{"compound": "amorphous indium-zinc oxide (1:2 In:Zn)", "system": "Zn atom (bonded to 3 O at 1.91 to 1.93 Å), defect-free, quenched sample 4", "method": "HSE06 on r2SCAN geometries", "remark": "such values missed their lab check; a learned potential made the glass", "⁶⁷Zn quadrupole coupling C_Q (eQV_zz/h) [MHz]": 47.0}